Calculated properties

Crystal; Case; Functional; Remark; Minimum bond length from adsorbed-species hydrogen to surface molybdenum [Å]
atomic H adsorbed on Mo(110) precovered with 1.7 acac per nm²; 1.75 nm² cell, acac: acetylacetonate; rev-vdW-DF2; the search may have missed a lower arrangement of the layer; 1.94